Computed values

Ba₂IrN (space group P4/mmm) by r2SCAN+rVV10 -> field gradient Vzz (Ba) -26.6 ×10²¹ V/m², field gradient's asymmetry (Ba) 0.25, quadrupole coupling size (Ba) 152 MHz, highest NQR line (Ba) 76.8 MHz, field gradient Vzz (N) -3.97 ×10²¹ V/m², field gradient's asymmetry (N) 0.00
Ba₄OF₆ (space group P4₂/nmc) by r2SCAN shifted to the HSE06 gap -> onset of direct absorption at 1 per μm 5.23 eV, theoretical onset above band gap 0.20 eV, onset of direct absorption at 10 per μm 6.43 eV, direct absorption at 589 nm 0.00 per μm, efficiency of an ideal solar cell 0.5 μm thick by direct absorption 0.0 %